GaAs:Si (F-43m, [Si] = 1.4×10²¹ cm⁻³, 6.25% of the Ga sublattice), periodic array of neutral dopants, at the undoped r2SCAN lattice, no spin-orbit coupling
functional: DFT-r2SCAN
remark: the same calculation in HSE06 missed its lab check
calculated change in the gap between the host-like VBM and CBM on doping: -0.052 eV

GaN:Be (P6₃mc) with [Be] = 9.2×10²⁰ cm⁻³ (2.08% of Ga sites), periodic array of neutral dopants, at the undoped r2SCAN lattice, no spin-orbit coupling
functional: DFT-r2SCAN
remark: the same calculation in HSE06 missed its lab check
calculated change in the gap between the host-like VBM and CBM on doping: 0.007 eV

ZnO (P63mc) with La on 2.78% of the Zn sites (1.2×10²¹ cm⁻³), periodic array of neutral dopants, at the undoped r2SCAN lattice, no spin-orbit coupling
functional: TASK on r2SCAN geometries
remark: the same calculation in HSE06 missed its lab check
calculated change in the gap between the host-like VBM and CBM on doping: 0.010 eV

3C-SiC (F-43m) containing 3.0×10²¹ cm⁻³ of substitutional Al_Si (6.25% of the Si sublattice), periodic array of neutral dopants, at the undoped r2SCAN lattice, no spin-orbit coupling
functional: LAK on r2SCAN geometries
remark: the same calculation in HSE06 missed its lab check
calculated change in the gap between the host-like VBM and CBM on doping: -0.014 eV